Compound  Space group  Theory  Result  measured
cubic Pt3TlO4  Fm-3m  r²SCAN, of the electrons alone, at long wavelengths  index of refraction (n) 3.213; n_max − n_min 0.000  -
hexagonal AcKO2  P6_3/mmc  r²SCAN, of the electrons alone, at long wavelengths  index of refraction (n) 1.834; n_max − n_min 0.175  -
orthorhombic InLuPbS4  Pnma  r²SCAN, of the electrons alone, at long wavelengths  index of refraction (n) 2.863; n_max − n_min 0.018  -
hexagonal ZnKAs  P6_3/mmc  r²SCAN, of the electrons alone  index of refraction (n) 2.891  -
trigonal Cu3HoCl6  P31m  r²SCAN, of the electrons alone, at long wavelengths  index of refraction (n) 1.861; n_max − n_min 0.153  -
hexagonal Sn2LuCsO6  P6_3/mcm  r²SCAN, of the electrons alone, at long wavelengths  index of refraction (n) 1.711; n_max − n_min 0.244  -
Cd2SbSe2I3  R3m  r²SCAN, of the electrons alone, at long wavelengths  index of refraction (n) 2.832; n_max − n_min 0.877  -
monoclinic Pa2CaN4  P2/m  r²SCAN, of the electrons alone, at long wavelengths  index of refraction (n) 2.521; n_max − n_min 0.648  -
monoclinic SrBaNCl  P2_1/m  PBEsol, of the electrons alone  index of refraction (n) 2.260; n_max − n_min 0.156  -
PdGeS  P213  r²SCAN, of the electrons alone, at long wavelengths  index of refraction (n) 5.064; n_max − n_min 0.000  -
tetragonal IrCa2H5  I4mm  r²SCAN, of the electrons alone, at long wavelengths  index of refraction (n) 2.389; n_max − n_min 0.374  -
monoclinic TaSr2SbO6  C2/m  r²SCAN, of the electrons alone, at long wavelengths  index of refraction (n) 2.370; n_max − n_min 0.030  -
monoclinic KSb5S8  Pc  r²SCAN, of the electrons alone, at long wavelengths  index of refraction (n) 2.910; n_max − n_min 0.533  -
monoclinic NaNO3  Cc  r²SCAN, of the electrons alone  index of refraction (n) 1.459; n_max − n_min 0.179  NaNO3 (nitratine, R-3c): refractive index 1.5 (at 589 nm, mean refractive index); NaNO3 (soda-niter, R-3c): size of the birefringence 0.251 (single crystal, at 589 nm)
rhombohedral Zn4KSb3O12  R3  r²SCAN, of the electrons alone, at long wavelengths  index of refraction (n) 1.934; n_max − n_min 0.017  -
LiSbO3  Pnna  r²SCAN, of the electrons alone, at long wavelengths  index of refraction (n) 1.883; n_max − n_min 0.129  -